Simulation summary

Nb3Ni (Pm-3n), Co substituting for Ni, 1 in 8; PET-OMat-S (machine-learned potential); substitution energy 0.2 eV
triclinic In3Ga5P2As6 (P1), point defect Mg_In (site 3 of 3), site fraction 1/6; PET-OMAD-S (machine-learned potential); substitution energy -0.1 eV
Hf2PtS3Se3, P substituting for Se (site 1 of 3) in a sheet, 1 in 9; LDA (remark: doubtful: it includes the strain energy of another functional's geometry); substitution energy 1.6 eV
cubic UCo intermetallic (I2_13), point defect Pt_Co, site fraction 1/16; r2SCAN+rVV10; substitution energy -0.5 eV
cubic Cu3AsSe4 (P-43m), point defect Si_As, site fraction 1/8; r2SCAN+SOC (remark: doubtful: it includes the strain energy of another functional's geometry); substitution energy -1.3 eV
trigonal hafnium niobium sulfide Hf3NbS8 (P-3m1), point defect Br_S (site 3 of 4), site fraction 1/24; r2SCAN+D3(BJ); substitution energy 0.4 eV
orthorhombic tantalum gallium boride Ta5GaB2 (Fmmm), point defect C_B, site fraction 1/8; PET-OMAD-S (machine-learned potential); substitution energy 0.9 eV
tetragonal cobalt palladium sulfide Co8PdS8 (I4/mmm), point defect Zn_Co, site fraction 1/16; BEEF-vdW (remark: doubtful: it includes the strain energy of another functional's geometry); substitution energy 1.0 eV
orthorhombic WAl3 intermetallic (Pmm2), point defect Mo_W, site fraction 1/8; r2SCAN+rVV10 (remark: doubtful: it includes the strain energy of another functional's geometry); substitution energy -0.4 eV
orthorhombic Sr2MgAu3Al4 intermetallic (C222), point defect Tl_Al (site 1 of 3), site fraction 1/12; WC (remark: doubtful: it includes the strain energy of another functional's geometry); substitution energy 1.1 eV
tetragonal Rb2PtBr2I4 (I4/mmm), point defect S_Br, site fraction 1/8; r²SCAN; substitution energy 2.0 eV
Y3ScO6 (R-3), In substituting for Y, 1 in 12; r2SCAN+SOC (remark: doubtful: it includes the strain energy of another functional's geometry); substitution energy 5.5 eV
Hf2Zr2WC5 (R3m), Nb substituting for Hf (site 2 of 2), 1 in 6; r²SCAN (remark: doubtful: the cells may differ in a second way, such as a distortion that only some of them made, so their differences needn't come from the stated change); substitution energy 0.6 eV
tetragonal Cr4Fe5 intermetallic (I4/mmm), point defect Co_Cr, site fraction 1/12; MACE-MPA-0 (machine-learned potential); substitution energy 0.1 eV
cubic ruthenium palladium phosphide RuPdP (F-43m), point defect Co_Pd, site fraction 1/8; PET-OMat-S (machine-learned potential); substitution energy 0.1 eV
rhombohedral Y3In4 intermetallic (R-3), point defect Cd_In (8-fold site), site fraction 1/16; PBEsol; substitution energy 0.3 eV